Computed values

triclinic lithium nitridoferrate(II) [#2], 300 K
functional: r²SCAN
cubic forces at classical thermal displacements percent of harmonic: 22
four phonon percent of heat carrying phonons scattering: 9
tunnelling percent of conductivity: 12

cubic dysprosium dititanate [#227]
functional: r²SCAN
electron Frohlich coupling: 2.47
electron polaron binding: 201 meV
electron polaron mass: 1.7 m_e
mean longitudinal polar phonon: 79 meV